Relaxed structures from a DFT study of the aqueous cleavage of the Si-C bond of Si(CH3)(OH)2-CH3 (a cluster model of a low-k organosilicate) by acid hydrolysis with H3O⁺; 3 further explicit waters

They can include metastable forms and fragments. Learned potentials proposed many of the starting structures.

The reactants' complex (2 C, 17 H, 6 O and 1 Si atoms, charge +1, singlet), relaxed in B3LYP-D4 in a continuum of water:
26
pbc="F F F"
C -0.368 -0.053 -3.038
Si -0.603 -0.533 -1.269
O -0.706 0.862 -0.38
O 0.797 -1.272 -0.681
C -2.047 -1.652 -0.961
O 2.408 0.033 0.88
O 1.215 -0.153 3.118
O 1.599 2.307 0.014
O -1.304 0.572 2.274
H -0.169 -0.944 -3.656
H 0.483 0.639 -3.147
H -1.271 0.441 -3.432
H 0.72 1.936 -0.243
H 1.04 -2.156 -0.997
H -2.979 -1.194 -1.331
H -2.163 -1.858 0.115
H -1.908 -2.614 -1.482
H 1.847 -0.556 0.273
H 1.971 -0.035 1.818
H -0.971 0.78 0.57
H 0.291 0.137 2.916
H 1.543 0.462 3.793
H 2.213 0.986 0.545
H 2.007 2.617 -0.81
H -1.965 -0.123 2.428
H -1.68 1.369 2.684

The products' complex (2 C, 17 H, 6 O and 1 Si atoms, charge +1, singlet), relaxed in B3LYP-D4 in a continuum of water:
26
pbc="F F F"
C 2.239 2.115 0.938
Si 1.337 0.776 0.063
O 2.352 -0.026 -0.933
O 0 1.34 -0.75
C -2.56 0.842 1.929
O -0.552 -2.252 -0.333
O 0.695 -0.379 1.081
O 1.391 -2.407 -2.066
O -1.987 -0.479 -1.406
H 3.112 1.712 1.474
H 1.579 2.612 1.666
H 2.593 2.874 0.221
H -0.084 -1.664 0.337
H 0.156 -2.444 -1.034
H -2.279 -0.218 1.846
H -1.657 1.45 2.087
H -3.055 1.161 1.001
H -3.245 0.975 2.779
H -1.236 -1.601 -0.788
H 0.096 -0.083 1.786
H 0.109 2.073 -1.375
H 1.999 -3.163 -2.008
H 1.124 -2.36 -2.999
H 2.051 -0.845 -1.389
H -1.377 0.274 -1.213
H -2.801 -0.285 -0.913

An intermediate (2 C, 17 H, 6 O and 1 Si atoms, charge +1, singlet), relaxed in B3LYP-D4 in a continuum of water:
26
pbc="F F F"
C 3.143 -0.857 1.304
Si 1.415 -0.518 0.861
O 0.572 -1.658 0.181
O 0.786 0.857 1.291
C 2.196 0.681 -1.873
O -1.548 1.598 0.86
O -1.864 0.961 -1.818
O -1.813 -1.484 -0.509
O -3.017 -0.55 1.81
H 3.571 -1.608 0.624
H 3.73 0.072 1.274
H 3.167 -1.256 2.334
H -0.449 -1.586 -0.113
H -0.215 1.174 1.107
H 1.098 0.703 -1.828
H 2.515 1.011 -2.873
H 2.567 -0.344 -1.72
H -1.69 1.49 -0.11
H -1.113 1.157 -2.401
H -2.129 0.913 1.27
H -2.652 1.24 -2.312
H 2.623 1.364 -1.124
H -2.313 -1.252 0.309
H -1.872 -0.674 -1.069
H -3.984 -0.494 1.879
H -2.724 -0.94 2.649
